{"formula": "Ni substituting for Ir at the Σ3 (111)[1-10] symmetric tilt grain boundary in CsCl-type IrAl", "case": "most stable site, one solute atom per 0.62 nm²", "xc": "r2SCAN meta-GGA", "nearest Al neighbor distance of the Ni solute [Å]": 2.39, "nearest Ir neighbor distance of the Ni solute [Å]": 2.56, "q_Bader of the Ni solute [e]": -1.19, "magnetic moment of the Ni solute (Hirshfeld) [μB]": 0.00, "Voronoi atomic volume of segregated Ni [Å³]": 13.5}